DFT results

| Compound | Symmetry | Case | Functional | Remark | Result |
|---|---|---|---|---|---|
| TiCrN | P3m1 | - | PBEsol | - | mean carrier speed at the Fermi energy 3.496 10⁵ m/s; arithmetic mean of the Voigt and Reuss shear moduli 134.3 GPa; VRH-averaged elastic modulus E 337.2 GPa; single-crystal elastic constant C11 471.1 GPa; single-crystal elastic constant C12 97.08 GPa; single-crystal elastic constant C13 119.8 GPa |
| PtCoO2 | R-3m | -1.5% uniaxial strain along [11-20] | PBEsol | doubtful: two programs disagree under PBEsol | mean carrier speed at the Fermi energy 5.523 10⁵ m/s |
| Co2NF | P-4m2 | - | r2SCAN | - | mean carrier speed at the Fermi energy 2.412 10⁵ m/s |
| ZrN | #194 | - | LDA | doubtful | mean carrier speed at the Fermi energy 4.660 10⁵ m/s |